Computed values

According to DFT-r2SCAN, the (001) face of Ag$_{3}$PO$_{4}$ (space group C2/c) (outermost layer half a layer of Ag, subsurface Ag and O) has a change in distance of the outermost Ag atoms from the slab midplane on relaxation of -0.74 angstrom.
According to r²SCAN+rVV10, the (010) surface of SnSiS3 (space group P21/c) (ending in Sn over S and S) has a change in distance of the outermost Sn atoms from the slab midplane on relaxation of -0.62 angstrom.
According to DFT-r2SCAN, the (0001) face of Ga$_{2}$Au$_{2}$AgCa (space group P$\bar{3}$m1) (outermost layer half a layer of Ag, subsurface AuGa) has a change in distance of the outermost Ag atoms from the slab midplane on relaxation of -0.47 angstrom.
According to r²SCAN+rVV10, the (001) face of ordered HgSe$_{0.5}$S$_{0.5}$ (space group I$\bar{4}$2d) (outermost layer half a layer of Hg, subsurface SeS) has a change in distance of the outermost Hg atoms from the slab midplane on relaxation of -1.26 angstrom.